[GGA-PBEsol] Na₂CdSnS₄ in I-4, sheared by +3.38% between the [110] and [001] axes: static εr = 7.9
[r2SCAN meta-GGA] MgSnTeO₆ in P312: static εr = 9.8
[r2SCAN meta-GGA] cubic spinel cadmium indium oxide, under biaxial strain of -1% in the (110) plane: static εr = 10.1
[r2SCAN meta-GGA] InBiTa₂O₈ in P-1: static εr = 38.7